[r²SCAN] Rh5In7 [I4mm]: mean Bader basin volume (Rh) = 19.6 Å³, mean Bader basin volume (In) = 19.8 Å³
[r2SCAN+U] Sr6FeIr2O12 [C2/m]: mean Bader basin volume (Sr) = 16.4 Å³, mean Bader basin volume (Fe) = 7.2 Å³, mean Bader basin volume (Ir) = 11.1 Å³, mean Bader basin volume (O) = 13.5 Å³
[r²SCAN] CaZn3 [No. 63]: mean Bader basin volume (Ca) = 14.0 Å³, mean Bader basin volume (Zn) = 20.3 Å³
[r²SCAN] Mn2Pt9Sb [No. 123]: mean Bader basin volume (Mn) = 9.6 Å³, mean Bader basin volume (Pt) = 16.9 Å³, mean Bader basin volume (Sb) = 15.0 Å³
[r²SCAN] half-Heusler TiRhSb [No. 216]: mean Bader basin volume (Ti) = 11.1 Å³, mean Bader basin volume (Rh) = 21.6 Å³, mean Bader basin volume (Sb) = 24.2 Å³
[r2SCAN+rVV10] NbSeO5 [No. 1]: mean Bader basin volume (Nb) = 9.5 Å³, mean Bader basin volume (Se) = 11.1 Å³, mean Bader basin volume (O) = 14.9 Å³
[r²SCAN] Be4H7Cl [No. 31]: mean Bader basin volume (Be) = 2.0 Å³, mean Bader basin volume (H) = 11.3 Å³, mean Bader basin volume (Cl) = 29.6 Å³
[r²SCAN] zirconium disulfide [No. 12]: mean Bader basin volume (Zr) = 12.5 Å³, mean Bader basin volume (S) = 28.6 Å³
[r²SCAN] Fe5Co3 [No. 47]: mean Bader basin volume (Fe) = 11.1 Å³, mean Bader basin volume (Co) = 11.9 Å³
[r2SCAN+rVV10] TlAg3MnSe4 [No. 215]: mean Bader basin volume (Tl) = 33.4 Å³, mean Bader basin volume (Ag) = 23.7 Å³, mean Bader basin volume (Mn) = 12.6 Å³, mean Bader basin volume (Se) = 31.6 Å³
[r2SCAN+U] LiCuPdF6 [No. 7]: mean Bader basin volume (Li) = 3.0 Å³, mean Bader basin volume (Cu) = 9.0 Å³, mean Bader basin volume (Pd) = 12.3 Å³, mean Bader basin volume (F) = 13.0 Å³
[r2SCAN+rVV10] CsBaNbSe4 [P21/m]: mean Bader basin volume (Cs) = 39.5 Å³, mean Bader basin volume (Ba) = 28.0 Å³, mean Bader basin volume (Nb) = 15.5 Å³, mean Bader basin volume (Se) = 40.2 Å³
[r²SCAN] CrCmO4Cl [No. 12]: mean Bader basin volume (Cr) = 7.2 Å³, mean Bader basin volume (Cm) = 17.0 Å³, mean Bader basin volume (Cl) = 29.8 Å³, mean Bader basin volume (O) = 15.8 Å³
[r2SCAN+rVV10] Ta3TeI4Cl3 [P3m1]: mean Bader basin volume (Ta) = 14.9 Å³, mean Bader basin volume (Te) = 34.7 Å³, mean Bader basin volume (I) = 39.1 Å³, mean Bader basin volume (Cl) = 28.2 Å³
[r²SCAN] LuAlCO [No. 186]: mean Bader basin volume (Lu) = 11.9 Å³, mean Bader basin volume (Al) = 4.4 Å³, mean Bader basin volume (C) = 20.0 Å³, mean Bader basin volume (O) = 14.5 Å³
[r²SCAN] NaBi(CO3)2 [No. 15]: mean Bader basin volume (Na) = 8.9 Å³, mean Bader basin volume (Bi) = 17.8 Å³, mean Bader basin volume (C) = 3.1 Å³, mean Bader basin volume (O) = 15.2 Å³
[r²SCAN] Mg2NiAu4 [I4/mmm]: mean Bader basin volume (Mg) = 5.7 Å³, mean Bader basin volume (Ni) = 13.8 Å³, mean Bader basin volume (Au) = 24.0 Å³
[r²SCAN] Ta2IrB2 [No. 71]: mean Bader basin volume (Ta) = 12.4 Å³, mean Bader basin volume (Ir) = 17.4 Å³, mean Bader basin volume (B) = 8.8 Å³
[r²SCAN] full-Heusler Co2HfSi: mean Bader basin volume (Co) = 12.7 Å³, mean Bader basin volume (Hf) = 11.9 Å³, mean Bader basin volume (Si) = 14.6 Å³
[r2SCAN+rVV10] K4Sc3UTe8 [No. 166]: mean Bader basin volume (K) = 22.2 Å³, mean Bader basin volume (Sc) = 12.3 Å³, mean Bader basin volume (U) = 23.6 Å³, mean Bader basin volume (Te) = 47.9 Å³
[r2SCAN+rVV10] Tl3Bi2ScS6 [No. 12]: mean Bader basin volume (Tl) = 29.0 Å³, mean Bader basin volume (Bi) = 21.6 Å³, mean Bader basin volume (Sc) = 10.5 Å³, mean Bader basin volume (S) = 27.5 Å³
[r²SCAN] Cu2PtS4 [No. 74]: mean Bader basin volume (Cu) = 12.0 Å³, mean Bader basin volume (Pt) = 15.4 Å³, mean Bader basin volume (S) = 20.2 Å³
[r2SCAN+rVV10] BaCdI4 [No. 141]: mean Bader basin volume (Ba) = 28.9 Å³, mean Bader basin volume (Cd) = 22.7 Å³, mean Bader basin volume (I) = 54.1 Å³
[r2SCAN+U] MgZn2Ti3O8 [No. 12]: mean Bader basin volume (Mg) = 4.5 Å³, mean Bader basin volume (Zn) = 10.8 Å³, mean Bader basin volume (Ti) = 7.5 Å³, mean Bader basin volume (O) = 12.9 Å³